The etch step (*O)3Si(OH) + SF4(g) → (*O)3SiF + SF3(OH)(g) (SF4 replacing OH) on amorphous SiO2 with an OH coverage of 4.1 nm⁻² (four-coordinate silicon site, initial bond distances to oxygen 1.59, 1.61, 1.64 and 1.65 Å, 1.45 nm² cell) was studied in rev-vdW-DF2//r2SCAN+rVV10 (remark: not checked against measurements; a better way to the gas may need less; one patch of a glass that a learned potential made; one site of one small amorphous model; the surface is metastable, as it has a lower form), where its energy of the desorbed gaseous product relative to its adsorbed state equals 0.19 eV.

The etch step *Ir + *OH + HCl(g) → *Ir-Cl + H2O(g) (HCl turning OH into H2O; once the site has reacted with 1 HCl) on bare IrO2(110) (1.20 nm² cell) was studied in rev-vdW-DF2//r2SCAN+rVV10 (remark: not checked against measurements; a better way to the gas may need less; its electronic state is in doubt), where its energy of the desorbed gaseous product relative to its adsorbed state equals 2.28 eV.

Within RPBE//r2SCAN+rVV10, the reaction PH3(g) + Cl* → PH2* + HCl(g) (exchange with a surface group; the two bonds swap partners) at a surface Ge atom next to Ge on Cl-covered Si(001)-2×1 (2.36 nm² supercell) (remark: not checked against measurements; includes a rearrangement after desorption) is found to have an energy needed to release the adsorbed product into the gas phase of -1.07 eV.

The reaction O-H* + Ta(NMe2)5 → O-Ta(NMe2)4* + HNMe2 (first ligand exchange) on hydroxylated α-Al2O3(0001), with 15.3 bridging OH per nm² (1.37 nm² cell) was studied in ωB97M-V//r2SCAN+rVV10 (remark: not checked against measurements; includes a rearrangement after desorption; other bonds change too), where its energy needed to release the adsorbed product into the gas phase equals -0.47 eV.

The etch step *Ti + *OH + HCl(g) → *Ti-Cl + H2O(g) (HCl turning OH into H2O, with its Cl going to Ti; once the site has reacted with 1 HCl) on clean TiO2-terminated (001) surface of tetragonal SrTiO3 (1.21 nm² supercell) was studied in RPBE//r2SCAN+rVV10 (remark: not checked against measurements; a better way to the gas may need less), where its energy of the desorbed gaseous product relative to its adsorbed state equals 0.41 eV.

The reaction O-H* + Hf(NMe2)4 → O-Hf(NMe2)3* + HNMe2 (first ligand exchange) on hydroxylated MgO(111) with a bridging OH surface density of 13.1 per nm² (0.91 nm² supercell) was studied in HSE06-D3(BJ)//r2SCAN+rVV10 (remark: not checked against measurements; includes a rearrangement after desorption), where its energy needed to release the adsorbed product into the gas phase equals -0.08 eV.

The etch step (*N)2SiF2 + HF(g) + NH3(g) → (*N)SiF3 + *NH + NH3(g) (HF breaking the Si-N back bond, with NH3 as the proton's relay; once the site has reacted with 1 HF; the site also has a dative bond to *NH2) on β-Si3N4(0001) with 6.0 × 10¹⁴ OH/cm² and 6.0 × 10¹⁴ NH/cm² (cell area 1.50 nm²) was studied in rev-vdW-DF2//r2SCAN+rVV10 (remark: not checked against measurements; a better way to the gas may need less; the surface is metastable, as it has a lower form), where its energy required to desorb the volatile reaction product equals 0.63 eV.

Within RPBE//r2SCAN+rVV10, the reaction PH3(g) + Cl* → PH2* + HCl(g) (exchange with a surface group; the two bonds swap partners) at a surface Si atom on Cl-covered Si(001)-2×1 (2.36 nm² supercell) (remark: not checked against measurements; includes a rearrangement after desorption) is found to have an energy needed to release the adsorbed product into the gas phase of -1.06 eV.